p(2×2)-O/Ir(111) (0.25 ML, fcc hollow), surface Ir atom (bonded to 9 Ir, and to Cl and Ta of the adsorbate; 1.2 Å below the adsorbate-free surface's top heavy atom) beside reacted TaCl5 (split into Cl4Ta (on Ir and O) and Cl (on Ir)), 0.98 nm⁻² coverage by PBEsol ΔSCF on r²SCAN+rVV10 geometries (remark: its lab check passed, but had no case like this; other products may be lower) → Ir 4f7/2 BE (vs. EF, one-point calibration to experiment) 60.65 eV, Ir 4f7/2 binding energy shift relative to the substrate peak -0.16 eV